Calculated properties

compound; system; functional; remark; segregation energy from the film's middle (negative if favorable) [eV per La]
unsupported (101) nanosheet comprising 6 cationic layers of t-Hf0.5Zr0.5O2 (P42/nmc); indexed on a 3.6 × 3.6 × 5.2 Å cell, Hf and Zr in alternate planes, 1×2 cell, bare, doped with 2 La for Hf and 1 O vacancy per 90 Å² cell, dopants in the outermost cation layer at the face with the lower vacuum level before doping; PBEsol on r2SCAN+rVV10 geometries; "the same calculation in r2SCAN+rVV10 missed its lab check; the doped film is only metastable with the dopants in the middle"; -1.519